- Nb$_2$TiN$_3$ in Immm, under biaxial strain of -1.5% in the (100) plane: DFT (PBEsol) average DOS within approximately ±0.2 eV of the Fermi level 0.436 states/eV per atom, strain energy per atom 8.991 meV/atom, mean in-plane stress (negative in compression) -9.390 GPa
- AuInTeSe in P4mm: DFT (PBEsol) average DOS within approximately ±0.2 eV of the Fermi level 0.420 states/eV per atom
- MgScAl$_6$ in P4/mmm, under biaxial strain of -0.5% in the (001) plane: rev-vdW-DF2 average DOS within approximately ±0.2 eV of the Fermi level 0.403 states/eV per atom, strain energy per atom 0.402 meV/atom, mean in-plane stress (negative in compression) -0.834 GPa
- Sn$_2$Cd$_3$Se$_2$Te$_3$ in Imm2: DFT-LDA average DOS within approximately ±0.2 eV of the Fermi level 0.185 states/eV per atom
- CaPdPO$_6$ in P312, -3.6% (0001) biaxial strain, out-of-plane dimension fixed: HSE06 hybrid DFT (remark: doubtful: the average over energy may be far from the value at the Fermi level itself, and can even change the other way) average DOS within approximately ±0.2 eV of the Fermi level 0.433 states/eV per atom
- ZrNiGa in P-62m, on the lattice of TiNiGa: SCAN average DOS within approximately ±0.2 eV of the Fermi level 0.449 states/eV per atom
- MnN$_2$Se$_2$ in P$\bar{3}$m1: DFT (PBEsol) average DOS within approximately ±0.2 eV of the Fermi level 0.235 states/eV per atom, electron spin polarization in an energy window around E$_F$ -49.72 %, highest spin moment of any atom 2.960 μ_B
- ZnV$_2$Se$_4$ in C2/m: DFT-LDA average DOS within approximately ±0.2 eV of the Fermi level 0.541 states/eV per atom
- Co4Pd3Ni3 in P3m1: HSE06 hybrid DFT average DOS within approximately ±0.2 eV of the Fermi level 0.398 states/eV per atom, electron spin polarization in an energy window around E$_F$ -40.75 %, highest spin moment of any atom 2.225 μ_B
- PdCoO$_2$ delafossite, +3% shear, axes [1$\bar{1}$00] and [0001]: DFT (PBEsol) average DOS within approximately ±0.2 eV of the Fermi level 0.164 states/eV per atom, avg. Fermi velocity v$_F$ 5.214 10⁵ m/s, strain energy per atom 1.740 meV/atom, τ 1.847 GPa
- ZrVCu2Ga4 in P4mm, +3% uniaxial strain along [100], other dimensions held: HSE12s average DOS within approximately ±0.2 eV of the Fermi level 0.409 states/eV per atom
- InSn$_2$ in I4/mmm: r2SCAN meta-GGA average DOS within approximately ±0.2 eV of the Fermi level 0.481 states/eV per atom, avg. Fermi velocity v$_F$ 12.08 10⁵ m/s
- FeIr$_2$Al$_4$ in I4/mmm: r2SCAN-L average DOS within approximately ±0.2 eV of the Fermi level 0.273 states/eV per atom
- Y2Al3Si2 in C2/m, -1.2% biaxial strain in the (100) plane: r2SCAN meta-GGA average DOS within approximately ±0.2 eV of the Fermi level 0.279 states/eV per atom, strain energy per atom 3.894 meV/atom, mean in-plane stress (negative in compression) -2.705 GPa
- AsTe$_2$ in P$\bar{3}$m1: HSE06 hybrid DFT (remark: doubtful: the k-mesh, or the interpolation on it, may be too coarse) average DOS within approximately ±0.2 eV of the Fermi level 0.575 states/eV per atom, avg. Fermi velocity v$_F$ 10.33 10⁵ m/s
- Sr$_2$IrRhZn$_4$ in Amm2, +2.25% shear, axes [001] and [100]: r2SCAN+SOC average DOS within approximately ±0.2 eV of the Fermi level 0.498 states/eV per atom
- Nb$_5$Te$_4$ in I4/m: DFT-LDA average DOS within approximately ±0.2 eV of the Fermi level 0.625 states/eV per atom
- V$_2$WC$_2$ in Cmc2$_1$: WC average DOS within approximately ±0.2 eV of the Fermi level 0.550 states/eV per atom
- Ag$_5$Au$_2$ in I4/mmm: HSE06 hybrid DFT average DOS within approximately ±0.2 eV of the Fermi level 0.243 states/eV per atom
- TaAg$_3$ in I4/mmm, lattice fixed to that of TaPd$_3$: mBEEF average DOS within approximately ±0.2 eV of the Fermi level 0.657 states/eV per atom, avg. Fermi velocity v$_F$ 3.648 10⁵ m/s
- FeNi$_4$Cd$_3$ in P4/mmm: DFT (PBEsol) average DOS within approximately ±0.2 eV of the Fermi level 0.640 states/eV per atom, electron spin polarization in an energy window around E$_F$ -34.80 %, highest spin moment of any atom 2.846 μ_B
- MnIn$_2$AlO$_6$ in R3: r2SCAN-L average DOS within approximately ±0.2 eV of the Fermi level 0.399 states/eV per atom, electron spin polarization in an energy window around E$_F$ 100 %, highest spin moment of any atom 3.689 μ_B
- Ta$_2$TiSi$_2$C$_5$ in P3m1, 5 GPa: r2SCAN+rVV10 average DOS within approximately ±0.2 eV of the Fermi level 0.305 states/eV per atom
- NbRu7 in Fm-3m: SOGGA (remark: doubtful) average DOS within approximately ±0.2 eV of the Fermi level 0.900 states/eV per atom